Simulation summary

## Ca4Hf3ZrS12 in Pm
PBEsol results
enthalpy of formation: -1.82 eV per atom

## SnO2 in P3_121, (0001) slab, 10.6 Å film
HSE06@PBE results
electron affinity: 5.58 eV
measured: SnO2 (P42/mnm): electron affinity = 4.5 eV

## TiPtSi2 in Pmn21, (100) surface, 3.6 Å film
LDA results
electron affinity: 4.06 eV

## SrSe in I4/mmm, under +3% of biaxial strain in the (001) plane
HSE06 results
calculated width of the largest electronic gap close to EF: 3.089 eV
calculated HOMO-LUMO gap: 3.089 eV
measured: unstrained SrSe (phase not stated): band gap = 3.81 eV (2 K, indirect, X-Γ)

## K2GeAs2 in Ibam, neutral K vacancy, 30-atom cell, from the pure elements
PET-OMat-S (machine-learned potential) results
energy of formation: 1.46 eV

## CuS in P4_2/mmc, Li-on-Cu substitution, 1 in 16
SevenNet-0 (machine-learned potential) results
substitution energy: -1.32 eV

## PtPd3Ge2Si2 in Pm, Pb substituting for Ge (site 1 of 2), 12.5% Pb
LDA results
DOS within ~0.4 eV of EF: 0.274 states/eV per atom

## ε-FeSi in P2_13, neutral Si vacancy defect, 32-atom cell, Si-rich
PBE results
energy of formation: 2.90 eV

## MnBi2Te4 in R-3m, sheet, 2 layers
r²SCAN results
electron affinity: 3.94 eV

## Li2MnV3O8 in R3, neutral O vacancy defect (next to 1 Mn and 3 V), 28-atom cell
PBE results
calculated HOMO-LUMO gap: 0.127 eV

## CdMnS2 in R3m, In substituting for Mn, 25% In
PBEsol results
lattice parameter along the a axis: 4.073 Å
lattice parameter c: 19.37 Å
avg. dopant–NN distance (4 neighbors): 2.571 Å
ΔV/V (per-atom volumes): 1.522 %

## Mg2HfSiAs4 in I-4
TASK results
average electron effective mass: 0.49 m₀

## B1 GeC
PBE results
remark: doubtful
DOS within ~0.4 eV of EF: 0.362 states/eV per atom

## ordered Cd0.5Zn0.5Se in P3m1, (11-20) slab, 6.1 Å film
PBE results
remark: doubtful: it includes the strain energy of another functional's geometry
surface energy γ: 0.27 J m⁻²

## ZrSiC2 in P3m1, Ga substituting for Si (site 3 of 3), 1 in 9
PBE results
substitution energy: 1.78 eV

## Hg2ZnTe3 in P1, Bi-on-Te substitution (site 5 of 6), 1 in 12
PBE+D3 results
remark: doubtful: it includes the strain energy of another functional's geometry
substitution energy: 1.32 eV